Computed values

HSE06+SOC run on AgZn2AlTe4 (I-42m), conduction electrons finished: Seebeck coefficient (1e+18 cm⁻³ doping, 300 K) = -239 μV/K, Seebeck coefficient (1e+19 cm⁻³ doping, 300 K) = -86 μV/K, Seebeck coefficient (1e+20 cm⁻³ doping, 300 K) = -50 μV/K
r²SCAN+SOC run on Lu4Hf3O12 (P-1), holes (remark: The holes are so heavy that they may hop rather than move in bands, which the calculation assumes) finished: Seebeck coefficient (1e+18 cm⁻³ doping, 300 K) = 769 μV/K, Seebeck coefficient (1e+19 cm⁻³ doping, 300 K) = 571 μV/K, Seebeck coefficient (1e+20 cm⁻³ doping, 300 K) = 373 μV/K, Seebeck coefficient (1e+21 cm⁻³ doping, 300 K) = 180 μV/K
HSE06+SOC run on NbO(PO4) (P4/n), valence-band holes finished: Seebeck coefficient (1e+18 cm⁻³ doping, 300 K) = 743 μV/K, Seebeck coefficient (1e+19 cm⁻³ doping, 300 K) = 545 μV/K, Seebeck coefficient (1e+20 cm⁻³ doping, 300 K) = 348 μV/K, Seebeck coefficient (1e+21 cm⁻³ doping, 300 K) = 160 μV/K
HSE06+SOC run on spinel ZnRh2O4, conduction electrons finished: Seebeck coefficient (1e+18 cm⁻³ doping, 300 K) = -577 μV/K, Seebeck coefficient (1e+19 cm⁻³ doping, 300 K) = -380 μV/K, Seebeck coefficient (1e+20 cm⁻³ doping, 300 K) = -191 μV/K, Seebeck coefficient (1e+21 cm⁻³ doping, 300 K) = -59 μV/K